DFT results

Q: What does RPBE//r²SCAN+rVV10 give for the etch step (*O)3Si(OH) + HF(g) + H2O(g) → (*O)2SiF(OH) + *OH + H2O(g) (HF breaking the Si-O back bond, with H2O as the proton's relay) on non-crystalline SiO2 with free OH at an areal density of 1.4 nm⁻² (at the Si that starts bonded to O at 1.62, O at 1.63, O at 1.65 and O at 1.66 Å, whose 1.66 Å bond breaks, 1.45 nm² cell) (remark: not checked against measurements; one patch of a glass that a learned potential made; one site of one small amorphous model; the surface is metastable, as it has a lower form)?
A: The combined adsorption energy E_ads of both molecules in the pre-reaction complex (negative if favourable) is -0.62 eV.

Task: estimate the r²SCAN+rVV10 result for the etch step (*N)SiCl3 + HCl(g) + H2O(g) → *NH + H2O(g) + SiCl4(g) (HCl breaking the last Si-N back bond, with H2O as the proton's relay; once the site has reacted with 2 HCl) on β-Si3N4(0001) slab covered with 6.0 Cl/nm² and 6.0 NH/nm² (1.50 nm² cell) (remark: not checked against measurements; includes the strain of a crowded layer).
Answer: combined adsorption energy E_ads of both molecules in the pre-reaction complex (negative if favourable) -0.68 eV, reaction energy from separated reactants to separated products -1.07 eV, reaction energy from separated reactants to adsorbed products -1.97 eV and energy cost of releasing both volatile products from the surface into the gas phase 0.90 eV

Task: estimate the HSE06-D3(BJ)//r²SCAN+rVV10 result for the etch step *GaCl2 + *N + HF(g) + H2O(g) → *GaCl2-F + *N-H + H2O(g), where F is shared with Ga (HF splitting its H-F bond over GaCl2 and N, with H2O as the proton's relay) on GaN(0001) with 75 % Cl coverage relative to top-layer Ga (1.05 nm² cell) (remark: not checked against measurements; other bonds change too; the polar slab has an unscreened field).
Answer: combined adsorption energy of the two reactant molecules before reaction (negative = exothermic) -1.51 eV

Task: estimate the r²SCAN+rVV10 result for the etch step (*Ge)3Ge(OH) + H2O(g) + NH3(g) → (*Ge)2Ge(OH)2 + *GeH + NH3(g) (H2O breaking the Ge-Ge back bond, with NH3 as the proton's relay) on Ge(111), with one H on each top Ge atom (1.25 nm² cell) (remark: not checked against measurements).
Answer: combined adsorption energy E_ads of both molecules in the pre-reaction complex (negative if favourable) -0.92 eV, reaction energy from separated reactants to separated products 0.67 eV, overall reaction energy at the best site identified (reactants and products both separated) 0.60 eV, reaction energy from separated reactants to adsorbed products 0.45 eV and E_des of the gaseous product 0.22 eV